{"compound": "aqueous [Sn(C2H8N2)(C2H9N2)(OH)]²⁺", "system": "distorted seesaw, singlet, ligand bound by 3 amine N, protonated at amine N; ligand, in any protonation state: ethylenediamine", "method": "ωB97M-V/SMD//B3LYP-D4 with no outer waters", "minimum Wiberg bond index between Sn and the ligand's amino N": 0.30, "WBI_max(Sn–N_amine), ligand": 0.43, "Wiberg index W_Sn–OH": 0.56}